In₄GaAs₂Sb₃(100) surface (Imm2), 8.9 Å thick film | r²SCAN | average distance from each atom to its closest neighbor: 2.662 angstrom | film thickness (nucleus to nucleus): 8.181 angstrom | shortest interatomic distance: 2.438 angstrom
Ir₇Rh₂(0001) surface (P3̄1m), 13.2 Å thick film | r²SCAN | average distance from each atom to its closest neighbor: 2.668 angstrom | film thickness (nucleus to nucleus): 10.96 angstrom | shortest interatomic distance: 2.646 angstrom
CoCrO₄(110) surface (Cmcm), 8.9 Å thick film | HSE | average distance from each atom to its closest neighbor: 1.675 angstrom | film thickness (nucleus to nucleus): 7.447 angstrom | shortest interatomic distance: 1.592 angstrom
YFBr₂ (Immm), atomically thin sheet, 1-layer | HSE06+D3 | average distance from each atom to its closest neighbor: 2.482 angstrom | out-of-plane distance between the outermost atoms: 3.844 angstrom | lattice constant a: 4.096 angstrom | b: 4.311 angstrom
GaAl3BAs5 (Imm2), (100) surface, 5.8 Å film | GGA-PBEsol | average distance from each atom to its closest neighbor: 2.343 angstrom | film thickness (nucleus to nucleus): 4.506 angstrom | shortest interatomic distance: 2.046 angstrom
LaZn₄(110) surface (Cmcm), 10.6 Å thick film | r²SCAN | average distance from each atom to its closest neighbor: 2.636 angstrom | film thickness (nucleus to nucleus): 8.612 angstrom | shortest interatomic distance: 2.464 angstrom
Hf2B3 (Cmcm), (100) surface, 3.4 Å film | r²SCAN | average distance from each atom to its closest neighbor: 2.002 angstrom | film thickness (nucleus to nucleus): 3.029 angstrom | shortest interatomic distance: 1.811 angstrom
In₃Al₂P₄As(010) surface (Imm2), 8.1 Å thick film | GGA-PBEsol | average distance from each atom to its closest neighbor: 2.437 angstrom | film thickness (nucleus to nucleus): 6.763 angstrom | shortest interatomic distance: 2.338 angstrom
AgAu₃Sn(110) surface (C2/c), 9.1 Å thick film | GGA-PBEsol | average distance from each atom to its closest neighbor: 2.778 angstrom | film thickness (nucleus to nucleus): 8.077 angstrom | shortest interatomic distance: 2.714 angstrom
Ti₇Mn₂(001) surface (C2/m), 17.9 Å thick film | r²SCAN | average distance from each atom to its closest neighbor: 2.513 angstrom | film thickness (nucleus to nucleus): 16.46 angstrom | shortest interatomic distance: 2.413 angstrom
Sr₂AuAl(112̄0) surface (R3m), 6.7 Å thick film | r²SCAN | average distance from each atom to its closest neighbor: 2.880 angstrom | film thickness (nucleus to nucleus): 4.600 angstrom | shortest interatomic distance: 2.511 angstrom
LaIrCoO6 (P312), (11-20) surface, 5.0 Å film | r²SCAN | average distance from each atom to its closest neighbor: 1.868 angstrom | film thickness (nucleus to nucleus): 5.971 angstrom | shortest interatomic distance: 1.710 angstrom